DFT results

Crystal & System & Theory & Remark & Result \\
\hline
cleavage of the Si–C bond in SiF$_{3}$-CH$_{2}$SiH$_{3}$ (model cluster for SiC or SiCO) by aqueous F⁻ & 1 M etchant, 3 more waters treated explicitly, associative channel & PBE0-D3(BJ)/SMD//B3LYP-D4 & this method missed its lab check & free energy of the pre-reaction complex with respect to the isolated reactants at 25 °C 33.4 kJ mol⁻¹; free energy of intermediate 1 (adduct) at 25 °C with respect to the separated reactants -3.3 kJ mol⁻¹; Gibbs free energy change ΔG on going from the separated reactants to the second TS (Si–O bond formation) at 25 °C 23.6 kJ mol⁻¹; relative Gibbs energy of the adduct INT2 (25 °C, separated reactants as zero) 23.3 kJ mol⁻¹; Gibbs energy of the third transition state relative to the separated reactants (Si-C breaks and H transfer, 25 °C) 112.6 kJ/mol; ΔG of the product complex vs. separated reactants (25 °C) -87.6 kJ mol⁻¹ \\
Si–O scission (cluster: Si(CH$_{3}$)$_{2}$(OH)-OSiH$_{3}$, model for: low-k SiCOH, etchant: aq. F⁻) & 1 M etchant, 3 more waters treated explicitly, associative channel & ωB97M-V/SMD//B3LYP-D4 & this method missed its lab check & free energy of the pre-reaction complex with respect to the isolated reactants at 25 °C 27.1 kJ mol⁻¹; G(TS1) − G(separated reactants) for Si–F formation at 25 °C 66.9 kJ mol⁻¹; Gibbs free energy of the intermediate (adduct) relative to the separated reactants at 25 °C 62.4 kJ mol⁻¹; ΔG of TS2 vs. separated reactants (Si–O cleavage, 25 °C) 77.4 kJ mol⁻¹; ΔG of the product complex vs. separated reactants (25 °C) 39.0 kJ mol⁻¹ \\
Si–Si hydrolysis of Si(SiH$_{3}$)(OH)$_{2}$-SiH$_{3}$ (silicon cluster model, aqueous, NH$_{3}$-assisted) & 1 M etchant, 3 more waters treated explicitly, associative channel & r²SCAN-D4/SMD//B3LYP-D4 & this method missed its lab check & free energy of the pre-reaction complex with respect to the isolated reactants at 25 °C 1.1 kJ mol⁻¹; Gibbs free energy of the first transition state (Si-O bond formation and H transfer) relative to the separated reactants at 25 °C 43.6 kJ mol⁻¹; Gibbs free energy of the intermediate (adduct) relative to the separated reactants at 25 °C 37.1 kJ mol⁻¹; ΔG of the product complex vs. separated reactants (25 °C) -93.2 kJ mol⁻¹ \\
the aqueous cleavage of the Si-Si bond of SiH-Si under the dimer of a nine-atom cage cut from Si(100) and capped with H (a cluster model of silicon) by HF & 3 further explicit waters, etchant at 1 mol/L, direct path with no adduct & LC-ωPBE-D3(BJ)/SMD//B3LYP-D4 & this method missed its lab check & free energy of the pre-reaction complex with respect to the isolated reactants at 25 °C 25.7 kJ mol⁻¹; intermediate free energy referenced to the free reactants (bond broken, entering group bonded to the centre, 25 °C) 124.5 kJ mol⁻¹; Gibbs energy ΔG at 25 °C of transition state 2 (2 hydrogen transfers) referenced to infinitely separated reactants 131.2 kJ mol⁻¹; ΔG of the product complex vs. separated reactants (25 °C) -24.5 kJ mol⁻¹ \\
cleavage of the Ge–Ge bond in Ge(GeH$_{3}$)$_{2}$F-GeH$_{3}$ (Ge cluster model) by F⁻ in aqueous solution & 1 M etchant, 3 more waters treated explicitly, associative channel & ωB97M-V/SMD//B3LYP-D4 & this method missed its lab check & free energy of the pre-reaction complex with respect to the isolated reactants at 25 °C 33.8 kJ mol⁻¹; free energy of intermediate 1 (adduct) at 25 °C with respect to the separated reactants 12.3 kJ mol⁻¹; G$_{rel}$ of intermediate 2 after bond scission and attachment of a new group to the center (25 °C, reference: separated reactants) 111.6 kJ mol⁻¹; free energy of the H-transfer transition state TS3 relative to the isolated reactants at 25 °C 131.0 kJ mol⁻¹; ΔG of the product complex vs. separated reactants (25 °C) 23.0 kJ mol⁻¹ \\
aqueous Si-N bond-breaking etch reaction between two HF molecules and the Si(NH$_{2}$)$_{3}$-NHSiH$_{3}$ cluster model of SiN_x & 3 extra explicit H2O, [preassociated etchant] = 1 M, associative mechanism & LC-ωPBE-D3(BJ)/SMD//B3LYP-D4 & this method missed its lab check & free energy of the pre-reaction complex with respect to the isolated reactants at 25 °C -13.1 kJ mol⁻¹; G(TS1) − G(separated reactants) for Si–F formation at 25 °C 5.8 kJ mol⁻¹; free energy of intermediate 1 (adduct) at 25 °C with respect to the separated reactants -53.5 kJ mol⁻¹; Gibbs energy ΔG at 25 °C of transition state 2 (2 hydrogen transfers) referenced to infinitely separated reactants -49.1 kJ mol⁻¹; relative Gibbs energy of the adduct INT2 (25 °C, separated reactants as zero) -82.0 kJ mol⁻¹; ΔG‡ for Si-F bond formation via TS3 measured from the separated reactants at 25 °C -56.9 kJ mol⁻¹ \\
aqueous oxidation of the Si-H bond of Si-H on the dimer of a nine-atom cage cut from Si(100) and capped with H (a cluster model of silicon) by H2O2 & reactants plus 3 explicit H2O, etchant conc. 1 M, multistep oxidative route & r²SCAN-D4/SMD//B3LYP-D4 & this method missed its lab check & free energy of the pre-reaction complex with respect to the isolated reactants at 25 °C 25.4 kJ mol⁻¹; free energy of TS1 with respect to the isolated reactants at 25 °C (Si–O formation with 2 H transfers) 92.5 kJ mol⁻¹; Gibbs free energy of the intermediate (adduct) relative to the separated reactants at 25 °C 89.4 kJ mol⁻¹; Gibbs free energy of TS2 (H–O bond formation, Si–H and O–O bond cleavage) relative to the separated reactants at 25 °C 95.5 kJ mol⁻¹; ΔG of the product complex vs. separated reactants (25 °C) -384.3 kJ mol⁻¹ \\
B-O bond cleavage in [BF$_{2}$(OH)-OH]⁻ by HF in aqueous solution & 3 more waters included explicitly, 1 mol dm⁻³ etchant, proceeds dissociatively & DLPNO-CCSD(T)/CBS//B3LYP-D4 plus ωB97M-V/SMD solvation & this method missed its lab check & free energy of the pre-reaction complex with respect to the isolated reactants at 25 °C 11.1 kJ mol⁻¹; free-energy change at 25 °C from the separated reactants to the intermediate with the bond broken and the site left vacant 54.3 kJ mol⁻¹; ΔG of the product complex vs. separated reactants (25 °C) -13.6 kJ mol⁻¹ \\
the aqueous cleavage of the Si-O bond of SiF3-OSO2OH (a cluster model of SiO2 in sulfuric acid) by HF2⁻ & 3 further explicit waters, etchant at 1 mol/L, associative path & ωB97M-V/SMD//B3LYP-D4 & this method missed its lab check & free energy of the pre-reaction complex with respect to the isolated reactants at 25 °C -64.3 kJ mol⁻¹; free energy of intermediate 1 (adduct) at 25 °C with respect to the separated reactants -110.7 kJ mol⁻¹; Gibbs free energy change ΔG on going from the separated reactants to the second TS (Si–O bond formation) at 25 °C -92.6 kJ mol⁻¹; relative Gibbs energy of the adduct INT2 (25 °C, separated reactants as zero) -113.5 kJ mol⁻¹; Gibbs free energy of the third transition state (Si–O cleavage with 2 H transfers) relative to the separated reactants at 25 °C -97.8 kJ mol⁻¹; ΔG of the product complex vs. separated reactants (25 °C) -146.6 kJ mol⁻¹ \\
wet-etch step in which aqueous F⁻ breaks the Si-O bond of the SiO$_{2}$ cluster model Si(OSiH$_{3}$)(OH)$_{2}$-OH & 1 M etchant, 3 more waters treated explicitly, associative channel & r²SCAN-D4/SMD//B3LYP-D4 & this method missed its lab check & free energy of the pre-reaction complex with respect to the isolated reactants at 25 °C -2.1 kJ mol⁻¹; G(TS1) − G(separated reactants) for Si–F formation at 25 °C 43.5 kJ mol⁻¹; Gibbs free energy of the intermediate (adduct) relative to the separated reactants at 25 °C 21.0 kJ mol⁻¹; Gibbs free energy ΔG at 25 °C of the second transition state, involving cleavage of the Si–O bond and 2 hydrogen transfers, referenced to infinitely separated reactants 65.8 kJ mol⁻¹; ΔG of the product complex vs. separated reactants (25 °C) 14.0 kJ mol⁻¹ \\
Si–O scission by OH⁻(aq) in the SiF$_{3}$-OGe(OH)$_{3}$ cluster representing the oxide of SiGe & 1 M etchant, 3 more waters treated explicitly, associative channel & ωB97M-V/SMD//B3LYP-D4 & this method missed its lab check & free energy of the pre-reaction complex with respect to the isolated reactants at 25 °C -20.4 kJ mol⁻¹; Gibbs free energy of the first transition state (Si-O bond formation and H transfer) relative to the separated reactants at 25 °C -8.3 kJ mol⁻¹; free energy of intermediate 1 (adduct) at 25 °C with respect to the separated reactants -88.4 kJ mol⁻¹; Gibbs free energy change ΔG on going from the separated reactants to the second TS (Si–O bond formation) at 25 °C -53.5 kJ mol⁻¹; relative Gibbs energy of the adduct INT2 (25 °C, separated reactants as zero) -54.0 kJ mol⁻¹; free energy at 25 °C of the third activated complex (3 hydrogen transfers) with the separated reactants taken as zero -25.6 kJ mol⁻¹ \\
the aqueous oxidation of the Si-H bond of Si-H on the dimer of a nine-atom cage cut from Si(100) and capped with H (a cluster model of silicon) by HO2⁻ & 3 further explicit waters, etchant at 1 mol/L, multistep oxidation & ωB97M-V/C-PCM//B3LYP-D4 & this method missed its lab check & free energy of the pre-reaction complex with respect to the isolated reactants at 25 °C 26.0 kJ mol⁻¹; G(TS1) − G(separated reactants) for Si–O formation at 25 °C 26.5 kJ mol⁻¹; Gibbs free energy of the intermediate (adduct) relative to the separated reactants at 25 °C 7.1 kJ mol⁻¹; ΔG of the product complex vs. separated reactants (25 °C) -412.6 kJ mol⁻¹ \\
H$_{3}$O⁺-promoted hydrolysis of the Ge-F bond of [GeF$_{4}$-F]⁻ in water & 1 M etchant, 3 more waters treated explicitly, associative channel & LC-ωPBE-D3(BJ)/SMD//B3LYP-D4 & this method missed its lab check & free energy of the pre-reaction complex with respect to the isolated reactants at 25 °C 31.1 kJ mol⁻¹; Gibbs free energy of the intermediate (adduct) relative to the separated reactants at 25 °C 11.4 kJ mol⁻¹; Gibbs free energy ΔG at 25 °C of the second transition state, involving cleavage of the Ge–F bond and 2 hydrogen transfers, referenced to infinitely separated reactants 63.0 kJ mol⁻¹; ΔG of the product complex vs. separated reactants (25 °C) 22.9 kJ mol⁻¹ \\
HF$_{2}$⁻-mediated Sc–O bond scission in the Sc$_{2}$O$_{3}$ model cluster Sc(OH)$_{2}$(H$_{2}$O)-OSc(OH)$_{2}$(H$_{2}$O) in water & extra explicit waters: 3, etchant: 1 M, path: new group binds to the metal first & PBE0-D3(BJ)/SMD//B3LYP-D4 & this method missed its lab check; includes the metal's uptake of water; the metal may hold too few waters; forms with a further bridge, which can be much lower, were left out & free energy of the pre-reaction complex with respect to the isolated reactants at 25 °C -41.8 kJ mol⁻¹; G(TS1) − G(separated reactants) for Sc–F formation at 25 °C -8.5 kJ mol⁻¹; ΔG(INT1) at 25 °C relative to separated reactants (scissile bond intact, incoming non-water ligand coordinated to the metal) -89.8 kJ mol⁻¹; Gibbs free energy change ΔG on going from the separated reactants to the second TS (Sc–F bond formation) at 25 °C -58.8 kJ mol⁻¹; ΔG(IM2) relative to isolated reactants (bond unbroken, new metal-bound group other than H₂O, T = 25 °C) -115.8 kJ mol⁻¹; free energy at 25 °C of the third activated complex (2 hydrogen transfers) with the separated reactants taken as zero -82.7 kJ mol⁻¹ \\
the aqueous oxidation of the Si-H bond of Si(OH)F2-H by peracetic acid & 3 further explicit waters, etchant at 1 mol/L, multistep oxidation & ωB97M-V/SMD//B3LYP-D4 & this method missed its lab check & free energy of the pre-reaction complex with respect to the isolated reactants at 25 °C 22.0 kJ mol⁻¹; Gibbs free energy of the first transition state (Si-O bond formation and H transfer) relative to the separated reactants at 25 °C 38.0 kJ mol⁻¹; free energy of intermediate 1 (adduct) at 25 °C with respect to the separated reactants 35.6 kJ mol⁻¹; relative Gibbs energy of the adduct INT2 (25 °C, separated reactants as zero) 34.9 kJ mol⁻¹; ΔG‡ for Si-O bond formation via TS3 measured from the separated reactants at 25 °C 51.4 kJ mol⁻¹; relative Gibbs energy of intermediate 3 (adduct, 25 °C, separated reactants = 0) 21.2 kJ mol⁻¹ \\
aqueous Si–Ge oxidation reaction between H$_{2}$O$_{2}$ and the SiH(GeH$_{3}$)$_{2}$–GeH$_{3}$ molecular cluster model of SiGe & one-step oxidation, [etchant] = 1 M, 3 extra explicit H2O & r²SCAN-D4/SMD//B3LYP-D4 & this method missed its lab check & free energy of the pre-reaction complex with respect to the isolated reactants at 25 °C 29.3 kJ mol⁻¹; Gibbs energy of the transition state relative to the separated reactants (Si-O forms, Ge-O forms, Si-Ge breaks, O-O breaks and 3 H transfers, 25 °C) 87.8 kJ/mol; ΔG of the product complex vs. separated reactants (25 °C) -378.1 kJ mol⁻¹ \\